DFT results

With r2SCAN+rVV10, we obtain for the reaction W-O + H2 → W-H + H-O of one molecule with one W-O bond in amorphous WO3 (at one 1.83 Å bond picked as typical, with the attacked W bonded to 6 O, and the leaving O to 2 W at an angle of 112° to the bond, in the product) (remark: a learned potential made the glass; its cells are open ones, with large voids; reducing the cations instead may be far more favourable; the attacked bond doesn't fully break) a r(W_attacked–O_leaving) of 2.03 angstrom, an internuclear distance r between the target tungsten and the molecule's hydrogen atom that attacks it of 1.70 angstrom, an interatomic distance between the reacting molecule's attacking H and the migrating H of 2.29 angstrom and a distance d(O–H) between the leaving and transferred atoms of 0.98 angstrom.